Simulation summary

- Os2Al3 (I4/mmm), Os-Al divacancy: DFT-r2SCAN (remark: not checked against measurements; a lower path may exist; uses lower magnetic states in which it wasn't relaxed) migration volume (along c) 5.4 Å³, magnitude of the saddle's imaginary frequency (along c) 2.9 THz
- Si, interstitial Y atom, charge 0, spin 3/2, about Td symmetry, nucleus: Si with 4 Si at 2.30 to 2.35 Å, 4.86 Å from the atom with the most spin, mean of 4 alike: DFT-HSE06 (remark: the ground state is unsure; probably depends on the cell's size; the isotropic part lacks core polarization) principal ²⁹Si hyperfine value (smallest in size) -6.12 MHz, principal ²⁹Si hyperfine value (middle in size) -6.56 MHz, principal ²⁹Si hyperfine value (largest in size) -6.56 MHz
- Pt (Fm-3m), shear plane (001), shear direction [110], remaining stresses zero: DFT-r2SCAN (remark: a lower, probably false magnetic state was set aside; sensitive to the electronic smearing; past the first instability in r2SCAN) true shear stress (at 7% shear strain) 3.03 GPa, true shear stress (at 10.5% shear strain) 3.74 GPa, true shear stress (at 11.4% shear strain) 3.87 GPa, true shear stress (at 12.2% shear strain) 3.97 GPa, true shear stress (at 14% shear strain) 4.06 GPa, true shear stress (at 15.8% shear strain) 3.97 GPa
- bare TiN(100), Cl atom (in Cl2Hf; bonded to Hf, and to Ti of the surface; one of 2 alike) of the adsorbed product of the step HfCl3* → HfCl2* + Cl* (earlier: HfCl4 dissociates at its bond to Cl), coverage 0.86 per nm²: r2SCAN on r2SCAN+rVV10 geometries (remark: the product may have lower forms) Bader charge of Cl (ground state) -0.69 e, Bader charge of Cl (with the core hole, counting its charge) -0.04 e, adsorbate's gain of Bader electrons with the core hole (which overstates the charge transfer) 0.68
- gas-phase reaction iPr-dad → CH3CH(CH3)NCHCHNCHCH3 + CH3, iPr-dad: 1,4-diisopropyl-1,4-diazabutadiene: CCSD(T)//PBE0-D3(BJ) reaction enthalpy at 298 K 298.3 kJ/mol
- a-In-Ga-O (cation ratio In:Ga = 1:1), O atom (bonded to 1 In and 2 Ga at 1.85 to 2.11 Å), pristine, quenched model 4: DFT-r2SCAN (remark: such values missed their lab check; a learned potential made the glass) quadrupole coupling C_Q of ¹⁷O 5.66 MHz, field-gradient asymmetry η 0.12
- α-cristobalite SiO2(101) surface with 4.9 single silanol groups per nm², gain peak (mostly the Si-H stretch of SiH2 bonded to two O; the lower in wavenumber of 2 such) in the infrared difference spectrum (after less before, reacting groups only, field normal to the surface, 20 cm-1 line width) of the step O-SiH2I* + H2O → O-SiH2(OH)* + HI (earlier: SiH2I2 binds at O-H and loses I as HI), supercell cross-section 1.6 nm²: r2SCAN+rVV10 (remark: not checked against measurements; the product may have lower forms) infrared intensity gained (per cell, as that of one line of the same height) 27 km/mol
- intermediate in the aqueous cleavage of the Ga-As bond of Ga(OH)2(H2O)-AsH2 (a cluster model of GaAs) by acid hydrolysis with H3O⁺, 4 further explicit waters, etchant at 1 mol/L, hydrolysis; at this point: with the bond whole and no new group other than water on the metal: ωB97M-V/SMD//B3LYP-D4 Ga-As Wiberg bond order (bond to the leaving group) 0.48, intrinsic atomic orbital charge on the central Ga 1.23 e, intrinsic atomic orbital charge on the leaving As 0.31 e
- bare (0001) β-Si3N4, N atom (in C9H24HfN3; bonded to 2 C and Hf) of the adsorbed product of the step Hf(NEtMe)4 → Hf(NEtMe)3* + NEtMe*, θ = 0.67 nm⁻²: PBEsol ΔSCF on r2SCAN+rVV10 geometries (remark: not checked against measurements; the surface is metastable, as it has a lower form; the product may have lower forms) core-level N 1s binding-energy shift (relative to N bonded to 2 C and Hf in gaseous Hf(NEtMe)4) 1.71 eV
- dissociation of adsorbed CHCHCCH into adsorbed CHCCHC and H on Ir(211): harmonic transition-state theory on RPBE//rev-vdW-DF2 log10 of the forward rate constant in s⁻¹ (200 °C) 8.0, log10 of the forward rate constant in s⁻¹ (300 °C) 8.9, log10 of the forward rate constant in s⁻¹ (400 °C) 9.6, log10 of the backward rate constant in s⁻¹ (300 °C, per site at unit coverages) 6.8
- the gas-phase ion-pair formation e⁻ + ZrEt → Zr⁺ + C2H5⁻ + e⁻: r2SCAN-D4//ωB97X-D3(BJ) (remark: not checked against measurements; a ground state's spin is unsure; an atom's spin-orbit lowering may be too small) thermochemical threshold energy at 0 K 9.18 eV
- gas-phase dissociative ionization e⁻ + SiMe2(NiPr2) → SiMe2 + NiPr2⁺ (rearranged) + 2 e⁻: ωB97M-V//ωB97X-D3(BJ) (remark: not checked against measurements) thermochemical threshold energy at 0 K 7.76 eV
- vacancy of O at the head-to-tail 90° domain wall on (011) in polar orthorhombic (Pca21) HfO2, a twin that exchanges b and c, by the operation (a,c,b), charge 0, defect at (0.25, 0.75, 0.75) of the non-polar parent's cell, 3-fold O site, one defect per 74 Å² of wall: HSE06 on r2SCAN+rVV10 geometries (remark: not checked against measurements) size of its energy difference between the two domains 0.000 eV
- melt-quenched amorphous InGaZnO4 (quench rate 3 K/ps), O atom (bonded to 1 Ga and 2 Zn; 2.76 Å from the defect) at interstitial H (charge -1; as H on metal; nearest metals Ga at 1.6 Å, In at 2.1 Å, Zn at 2.6 Å, Zn at 3.2 Å and Zn at 3.3 Å): DFT-r2SCAN (remark: such values missed their lab check; a learned potential made the glass; usually not the lowest form at this charge; includes a lasting rearrangement of the glass) quadrupole coupling C_Q of ¹⁷O 5.24 MHz, field-gradient asymmetry η 0.31
- amorphous In-Ga oxide (In:Ga = 1:2), O atom (bonded to 2 In and 1 Ga; 3.96 Å from the defect) at an O vacancy (charge +2; the missing O was bonded to 2 In and 1 Ga; nearest metals Ga at 2.1 Å, In at 2.4 Å, In at 2.7 Å, Ga at 3.0 Å and Ga at 3.4 Å): DFT-r2SCAN (remark: not checked against measurements; a learned potential made the glass; without the cell's charged background, about 0.2 eV higher per unit of positive charge; with the core hole its sign may differ) initial-state O 1s binding-energy shift (relative to its element's mean in the defect-free film) -0.17 eV, initial-state O 1s binding-energy shift (relative to the same atom without the defect) 0.21 eV
- ZnO, complex of a Zn interstitial and N substituting for O, charge +2, spin 1/2, about C1 symmetry, nucleus: Zn with 3 O at 1.85 to 2.20 Å, 1 N at 1.97 Å and 2 Zn at 2.48 to 2.67 Å, 1.97 Å from the atom with the most spin: PBEsol on HSE06 geometries net spin on the atom (in its Voronoi cell) 0.012 electrons